PBE gives Al1 Hf1 (P-6m2) (remark: without LO-TO splitting) a highest Γ-point phonon frequency of 289 cm⁻¹. PBE gives Ti2Sb (I4/mmm) a calculated VBM–CBM gap of 0.00 eV.